Computed values

formula, observed, method, "hardness (Vickers, empirical estimate) [GPa]", longitudinal acoustic velocity (polycrystalline average) [km/s], S-wave velocity of the polycrystalline material [km/s], Debye temperature Θ_D from the average sound velocity [K]
zincblende GaP, "Knoop hardness 964 kgf/mm² (zincblende), longitudinal speed of sound 6.32 km/s (298 K), transverse speed of sound 3.75 km/s, Debye temperature 456 K (zincblende)", r2SCAN, 8.467, 6.375, 3.713, 447.6